Calculated properties

| crystal | space group | case | theory | remark | result |
|---|---|---|---|---|---|
| monoclinic MgNiGe$_{2}$O$_{6}$ | C2/c | - | r2SCAN+U | - | rms atomic displacement of magnesium per Cartesian direction at 298 K 0.081 angstrom; rms atomic displacement of nickel per Cartesian direction at 298 K 0.070 angstrom; rms atomic displacement of germanium per Cartesian direction at 298 K 0.067 angstrom; rms atomic displacement of oxygen per Cartesian direction at 298 K 0.087 angstrom |
| monoclinic Ag$_{2}$ZnF$_{8}$ | P2$_{1}$/c | - | r²SCAN | - | highest polar longitudinal optical phonon frequency 625 cm^-1 |
| trigonal ZnCo$_{2}$F$_{6}$ | P-31m | - | r2SCAN+U | - | rms atomic displacement of zinc per Cartesian direction at 298 K 0.081 angstrom; rms atomic displacement of cobalt per Cartesian direction at 298 K 0.084 angstrom; rms atomic displacement of fluorine per Cartesian direction at 298 K 0.099 angstrom |
| rhombohedral CuGePS | R3m | - | r²SCAN | without LO-TO splitting | highest phonon wavenumber at q = 0 (without LO–TO splitting) 408 cm^-1 |
| BaMoON2 | C2221 | holes | r2SCAN+SOC | The undoped crystal's own electrons and holes change the coefficient by 10 μV/K or more up to 10¹⁸ per cm³ at 900 K, and the second set's often at heavier doping and lower temperature too. Those values hang on the gap, and on giving electrons and holes the same relaxation time. r2SCAN usually makes a gap too narrow. HSE06 gives these bands a gap of 1.85 eV | Seebeck coefficient at 900 K and a carrier concentration of 1e+18 cm⁻³ 586 uV/K; Seebeck coefficient at 900 K and a carrier concentration of 1e+19 cm⁻³ 609 uV/K; Seebeck coefficient at 900 K and a carrier concentration of 1e+20 cm⁻³ 414 uV/K; Seebeck coefficient at 900 K and a carrier concentration of 1e+21 cm⁻³ 223 uV/K |
| AgAlSe2 | P-4m2 | - | r2SCAN and r2SCAN+rVV10 | signs depend on the cell's orientation | electrooptic constant r$_{51}$ 1.03 pm/V; electrooptic constant r$_{13}$ 0.37 pm/V |
| rhombohedral Mg$_{3}$Ni$_{5}$O$_{8}$ | R-3m | temperature: 600 K | r2SCAN+U | - | size of cubic forces relative to harmonic forces in per cent for classical thermal motion 22; 4ph percentage of the scattering rate of heat-carrying modes 9 |
| orthorhombic CaZn | Cmcm | - | r²SCAN | - | compliance coefficient S11 (0 K) 52.5 1/TPa; compliance coefficient S22 (0 K) 44.1 1/TPa; compliance coefficient S33 (0 K) 29.6 1/TPa; compliance coefficient S12 (0 K) -23.1 1/TPa; compliance coefficient S13 (0 K) -14.4 1/TPa; compliance coefficient S23 (0 K) -10.6 1/TPa |